Calculated properties

## orthorhombic AgAuCa (Imma)
r²SCAN+rVV10 results
volume per atom: 21 A^3/atom

## rhombohedral Ge$_{2}$Ni$_{2}$STe$_{3}$ (R3m)
HSE06 hybrid DFT results
volume per atom: 23 A^3/atom

## PbAg2Se2 (I4/mmm)
MS0 results
volume per atom: 23 A^3/atom

## orthorhombic Nb$_{2}$SbTi (Ama2)
r2SCAN meta-GGA results
volume per atom: 18 A^3/atom

## orthorhombic Ca$_{2}$GaPdRh (Imm2)
DFT (PBEsol) results
volume per atom: 20 A^3/atom

## rhombohedral Ir$_{4}$Ni (R$\bar{3}$m)
r²SCAN+rVV10 results
volume per atom: 13 A^3/atom

## monoclinic Cl$_{2}$OS (P2$_{1}$/m)
PBEsol+D3(BJ) results
volume per atom: 22 A^3/atom

## tetragonal CuHfNi$_{2}$ (P4/mmm)
r2SCAN meta-GGA results
volume per atom: 13 A^3/atom